Computed values

iridium telluride (Ir₃Te₄) (space group R3̄m) was studied in rev-vdW-DF2, where its net spin moment equals 0.00 μB/atom. Within DFT (r2SCAN), NbW3 (space group R-3m) is found to have a cell volume per atom of 16.3 Å³/atom. Within HSE06 with spin-orbit coupling where it matters, over all directions, PtSiS (space group P213) is found to have an average electron effective mass of 1.40 mₑ. Within Boltzmann equation in PET-OMat, on a structure that the potential relaxed and DFT didn't, strontium molybdenum oxide (SrMo₂O₄) (space group Pnma) (temperature: 300) is found to have an average lattice thermal conductivity at room temperature from the Boltzmann transport equation with a machine-learned potential of 10.60 W/(m·K), a lattice thermal conductivity (LTC) along the highest-LTC direction, MLFF-based BTE, 300 K of 18.88 W/(m·K), a lattice thermal conductivity along the least conductive direction at room temperature (BTE, machine-learned potential) of 6.20 W/(m·K), a max-to-min anisotropy ratio of the phonon thermal conductivity at room temperature from BTE calculations with a machine-learned force field of 3.05, a Tr(κ_L)/3 of the isotope-pure crystal at room temperature from the phonon Boltzmann equation with an ML interatomic potential of 10.95 W/(m·K) and a mode-averaged relative phonon linewidth ⟨Γ/ω⟩ (MLFF + BTE, 300 K) of 1.07 %. Ge3As4 (space group I-42m) was studied in DFT (r2SCAN), where its formation energy from the elements equals 0.00 eV per atom. barium lanthanum zinc telluride (BaLa₂ZnTe₅) (space group I4/mcm) (temperature: 300) was studied in derived from AMSET without the carriers' screening of phonons (r²SCAN's bands fitted to HSE06's, with spin-orbit coupling), and from the phonons' Boltzmann equation (r²SCAN), where its n-type zT_max at 900 K with κ_lat extrapolated from 300 K equals 0.76. hafnium tantalum carbide (Hf₃TaC₄) (space group R3̄m) was studied in DFT (r2SCAN), where its formation energy from the elements equals -1.01 eV per atom. Within r²SCAN+U, the (112) face of bismuth nickel oxide (Bi₂NiO₄) (space group P4/ncc) (non-spin-polarized) is found to have a surface energy γ of 0.66 J m-2. Ca5Sm2Rh (space group R-3m) was studied in r²SCAN+rVV10, harmonic, where its min ω_opt(Γ) (r2SCAN, < 0 if imaginary) equals 14 cm⁻¹, its highest Γ-point phonon frequency without LO-TO splitting (r2SCAN) equals 159 cm⁻¹, its lowest phonon frequency at cell-doubling wave vectors from r2SCAN (negative values denote imaginary modes) equals 5 cm⁻¹, its r²SCAN minimum phonon frequency (negative if imaginary, otherwise set to 0) equals 0 cm⁻¹, its r²SCAN maximum phonon frequency ω_max equals 171 cm⁻¹ and its average phonon frequency ⟨ω⟩ calculated with r2SCAN equals 107 cm⁻¹. Within DFT (r2SCAN), titanium vanadium aluminum boride (Ti₂VAl₅B₁₆) (space group P6/mmm) is found to have a cell volume per atom of 8.3 Å³/atom. lanthanum yttrium oxide (LaY₇O₁₂) (space group C2/c) was studied in hybrid DFT (HSE06), where its BTE-calculated a-axis lattice thermal conductivity κ_L at room temperature at the HSE06 level equals 7.90 W/(m·K), its lattice thermal conductivity κ_b at room temperature from HSE06 BTE calculations equals 7.84 W/(m·K), its lattice thermal conductivity along the c axis at room temperature (BTE, HSE06) equals 7.87 W/(m·K), its Λ_50 at room temperature (phonon BTE, HSE06) equals 98.5 nm, its average isotopically pure lattice thermal conductivity at room temperature (BTE, HSE06) equals 7.87 W/(m·K) and its four-phonon scattering fraction for heat-carrying phonons at room temperature (BTE, HSE06) equals 2.0 %. Within r²SCAN+rVV10, the (0001) face of boron phosphide (BP) (space group P6₃/mmc) is found to have a surface energy γ of 0.13 J m-2.